Computed values

HSE06 gives the (110) surface of Ba2MgSeO6 (Fm-3m) (11.2 Å film) a mean distance to the nearest neighbour of 2.008 Å, a distance between the film's outermost nuclei of 10.76 Å and a shortest distance between two atoms of 1.693 Å. SevenNet-l3i5 (machine-learned potential) predicts that orthorhombic CoCrB (110) (Fmmm, No. 69) (7.1 Å thick layer) has a surface energy of 3.0 J/m². r²SCAN predicts that Hg_In (site 2 of 2) in monoclinic In₄TlI₅ (C2/m, No. 12) (1 in every 12 substituted) has a lattice constant a of 8.402 Å, a lattice constant b of 5.003 Å, a lattice constant c of 20.24 Å, a mean distance from the doped site to its 6 nearest neighbours of 3.661 Å and a change in volume per atom of -1.754 %. HSE06 gives hexagonal Sn₅Mg (10-10) (P-62m, No. 189) (14.8 Å thick layer) a work function of 4.2 eV. rVV10 gives neutral Sn_Se (site 3 of 8) in triclinic PtSn₂TiSe₈ (P1, No. 1) (supercell size: 24 atoms) a mean outward shift of the defect site's first shell of neighbours of 0.151 Å and a largest shift of a host atom of 0.372 Å. WC gives orthorhombic Li₂SiSe₂S (Cmc2₁, No. 36) (remark: doubtful: it includes the strain energy of another functional's geometry) a formation energy of -0.9 eV per atom. GGA-PBEsol predicts that a film, in (100) orientation, of V₂Ta₃C₅ (thickness ≈ 9 Å, indexed as {211} in the underlying cubic cell, Hf substituted for the outermost Ta) has a work function of 3.7 eV. HSE06 predicts that P substituting for N (site 1 of 4) in Al2B5N7 (C2) (3.57% P) has a lattice constant a of 8.664 Å, a lattice constant b of 3.867 Å, a lattice constant c of 6.059 Å, a mean distance from the doped site to its 4 nearest neighbours of 1.859 Å and a change in volume per atom of 2.647 %. LDA gives orthorhombic Au₅Ta (010) (Amm2, No. 38) (7.0 Å thick layer) (remark: doubtful) a density of states within about 0.2 eV of the Fermi level of 0.410 states/eV per atom. r2SCAN+rVV10 predicts that Sr_Ba in double perovskite ReZnBa₂O₆ (1 in every 8 substituted) has a net spin moment of the cell of 4 μB and a largest spin moment on one atom of 0.554 μB. r²SCAN predicts that neutral Co_Zn (site 2 of 4) in monoclinic Zn₁₂CoMg (C2/m, No. 12) (supercell size: 28 atoms) has a density of states within about 0.4 eV of the Fermi level of 0.320 states/eV per atom. r2SCAN+rVV10 gives hexagonal Al₃Ti₆C₂N (P6₃22, No. 182) a density of states within about 0.4 eV of the Fermi level of 0.391 states/eV per atom. HSE06 predicts that tetragonal PdWNb₆ (100) (I4/mmm, No. 139) (9.2 Å thick layer) (remark: doubtful: it includes the strain energy of another functional's geometry) has a surface energy of 2.5 J/m². GGA-PBEsol predicts that hexagonal LaB₂C₆ (P6/mmm, No. 191) has a calculated band gap of 0.0 eV. HSE06 predicts that tetragonal Sn₂Rh (101) (I4/mcm, No. 140) (4.2 Å thick layer) (remark: doubtful: it includes the strain energy of another functional's geometry) has a surface energy of 0.9 J/m². HSE06 predicts that neutral v_S (site 3 of 3) in rhombohedral Zn₃HgS₃Te (R3m, No. 160) (supercell size: 32 atoms) (remark: doubtful: the moment doesn't fit the electron count, so bands are partly filled on this k-mesh) has a calculated gap between filled and empty levels of 0.000 eV, a net spin moment of the cell of 0.739 μB and a largest spin moment on one atom of 0.117 μB. GGA-PBEsol gives neutral v_Cu in orthorhombic GaCuPdO₄ (Imma, No. 74) (supercell size: 28 atoms) a net spin moment of the cell of 1 μB and a largest spin moment on one atom of 0.287 μB. r²SCAN gives neutral v_Ag (next to 9 Ag and 3 In) in rhombohedral InAg₂Au₂ (R3m, No. 160) (supercell size: 35 atoms) (remark: doubtful) a density of states within about 0.4 eV of the Fermi level of 0.316 states/eV per atom. HSE06 predicts that tetragonal ZnHg₂CdTe₄ (P-42m, No. 111) has a calculated widest gap near the Fermi level of 0.860 eV and a calculated gap between filled and empty levels of 0.860 eV. LDA predicts that trigonal Au₆GeBi₂ (10-10) (P-3m1, No. 164) (10.1 Å thick layer) has a density of states within about 0.2 eV of the Fermi level of 0.356 states/eV per atom. GGA-PBEsol gives tetragonal Na₄KI₅ (I4/mmm, No. 139) a volume of 35 Å³ per atom. vdW-DF3-opt1 predicts that tetragonal ZrYGe (I4/mmm, No. 139) has a calculated band gap of 0.0 eV. PBEsol+DMFT predicts that tetragonal Nb₂TiGe₂ (P4/mbm, No. 127) has a largest lasting moment of a d shell in the paramagnet of 0.062 μB, a largest instantaneous moment of a d shell of 1.731 μB and a mass enhancement of the quasiparticles of 1.133. BEEF-vdW predicts that a (100) film of SrAuBi2 (about 7 Å thick (on the ordered crystal's own axes), with Ba for the outermost Sr) (remark: doubtful) has a density of states within about 0.2 eV of the Fermi level of 0.612 states/eV per atom.